Computed values

r2SCAN+rVV10 run on one F atom on free-standing graphene with a six-atom hole (one ring) whose 6 rim atoms each carry one H (remark: r2SCAN+rVV10 missed the one such barrier measured; the top is no saddle, but the path's highest minimum) finished: relative energy ΔE at the permeation TS (vs. free atom) = -2.75 eV, energy relative to ½ F2 (at the transition state for passing through) = -1.91 eV